Simulation summary

compound, symmetry, system, method, remark, result
CeRu2P2(100) surface, I4/mmm, 6.0 Å film, HSE, doubtful: the cell's symmetry or starting geometry may have kept it from a lower structure, density of states within about 0.2 eV of the Fermi level 0.601 states/eV per atom
GdCrO4, -, "(110) film, about 10 Å thick, with S for the outermost O", r²SCAN, -, density of states within about 0.2 eV of the Fermi level 0.498 states/eV per atom; spin polarisation near the Fermi level 100 %; largest spin moment on one atom 6.764 μB
Mn2TiS4, Cm, -, r²SCAN, -, density of states within about 0.2 eV of the Fermi level 0.269 states/eV per atom; spin polarisation near the Fermi level 58.87 %; largest spin moment on one atom 4.358 μB
Cd4SnSe5, I4/mmm, -, GGA-PBEsol, -, density of states within about 0.2 eV of the Fermi level 0.173 states/eV per atom
MnFe3Co, Cmmm, "(010) surface, 9.9 Å film", HISS, -, density of states within about 0.2 eV of the Fermi level 0.335 states/eV per atom; spin polarisation near the Fermi level -48.04 %; largest spin moment on one atom 3.699 μB
TiNb3C2N2, I4/mmm, "(100) surface, 6.6 Å film", GGA-PBEsol, -, density of states within about 0.2 eV of the Fermi level 0.436 states/eV per atom
GeSiC, I-4m2, "(100) surface, 5.0 Å film", r2SCAN+D3(BJ), doubtful, density of states within about 0.2 eV of the Fermi level 0.344 states/eV per atom
Ta2Se3, P21/m, "(010) surface, 10.1 Å film", GGA-PBEsol, doubtful: this method may have relaxed the cell to another structure than the given one, density of states within about 0.2 eV of the Fermi level 0.328 states/eV per atom
Ca2MgRh2(100) surface, P4/mbm, 13.9 Å film, LDA, -, density of states within about 0.2 eV of the Fermi level 0.420 states/eV per atom
Nb2Co3Al(10-10) surface, P63/mmc, 4.2 Å film, HSEsol, -, density of states within about 0.2 eV of the Fermi level 0.521 states/eV per atom
ScZr3In3, -, "(0001) film, about 12 Å thick (on the ordered crystal's own axes), with Al for the outermost In", GGA-PBEsol, -, density of states within about 0.2 eV of the Fermi level 0.937 states/eV per atom
NbPtGe(11-20) surface, P-6m2, 10.8 Å film, LDA, -, density of states within about 0.2 eV of the Fermi level 0.689 states/eV per atom
Ni4CuAl3(110) surface, P4/mmm, 8.1 Å film, r²SCAN, -, density of states within about 0.2 eV of the Fermi level 0.555 states/eV per atom
Sc5Co2(001) surface, C2/c, 6.3 Å film, GGA-PBEsol, -, density of states within about 0.2 eV of the Fermi level 1.121 states/eV per atom
Ag4Cu5, -, "(001) slab, about 12 Å thick ({531} on the underlying cubic axes), with Pt for the outermost Ag", HSE, -, density of states within about 0.2 eV of the Fermi level 0.243 states/eV per atom
NbWSi2C4(11-20) surface, P3m1, 6.3 Å film, r²SCAN, -, density of states within about 0.2 eV of the Fermi level 0.176 states/eV per atom
Ta3Cu2Al3(11-20) surface, P3m1, 8.7 Å film, HISS, -, density of states within about 0.2 eV of the Fermi level 0.398 states/eV per atom
NbSeTe, R3m, "atomically thin sheet, 1 layer", r2SCAN+SOC, -, density of states within about 0.2 eV of the Fermi level 0.965 states/eV per atom
PtNiGe2(010) surface, P21/m, 3.6 Å film, GGA-PBEsol, doubtful, density of states within about 0.2 eV of the Fermi level 0.531 states/eV per atom
Fe2NiGa(100) surface, I4/mmm, 5.2 Å film, r²SCAN, -, density of states within about 0.2 eV of the Fermi level 0.799 states/eV per atom; spin polarisation near the Fermi level -58.63 %; largest spin moment on one atom 2.943 μB
Fe5Ir4, I4/mmm, -, optPBE-vdW, -, density of states within about 0.2 eV of the Fermi level 1.366 states/eV per atom; spin polarisation near the Fermi level -5.88 %; largest spin moment on one atom 2.448 μB
CaPtGa, P-6m2, "(11-20) surface, 6.4 Å film", MS-PBEl, -, density of states within about 0.2 eV of the Fermi level 0.611 states/eV per atom
TiNbGe2Si2(100) surface, C2, 4.3 Å film, r²SCAN, -, density of states within about 0.2 eV of the Fermi level 0.475 states/eV per atom
SbSe2, R-3m, "atomically thin sheet, 1 layer", r2SCAN+D3(BJ), -, density of states within about 0.2 eV of the Fermi level 0.646 states/eV per atom
Nb5V(100) surface, C2/m, 9.7 Å film, HSE, -, density of states within about 0.2 eV of the Fermi level 0.775 states/eV per atom
AmOCl, P4/nmm, "(100) surface, 9.9 Å film", r²SCAN, doubtful, density of states within about 0.2 eV of the Fermi level 0.630 states/eV per atom; spin polarisation near the Fermi level 100 %
WTiSiC3, P3m1, -, mBEEF, -, density of states within about 0.2 eV of the Fermi level 0.358 states/eV per atom
NbV4Fe5, P4/mmm, -, GGA-PBEsol, -, density of states within about 0.2 eV of the Fermi level 1.034 states/eV per atom; spin polarisation near the Fermi level 47.73 %; shear modulus (Hill average) 82.13 GPa; Young's modulus (Hill average) 221.5 GPa; elastic constant C11 363.1 GPa; elastic constant C12 163.5 GPa
Ta2NiAl3, P63/mmc, "(10-10) surface, 13.2 Å film", GGA-PBEsol, -, density of states within about 0.2 eV of the Fermi level 0.583 states/eV per atom
Y2PdGe, Amm2, -, rMS-RPBEl, -, density of states within about 0.2 eV of the Fermi level 0.525 states/eV per atom; mean Fermi velocity 3.456 10⁵ m/s
MgLaPt, P4/nmm, "(100) surface, 8.4 Å film", r²SCAN, -, density of states within about 0.2 eV of the Fermi level 0.694 states/eV per atom
Pd3CuZn, Cmcm, -, r2SCAN+SOC, doubtful, density of states within about 0.2 eV of the Fermi level 0.386 states/eV per atom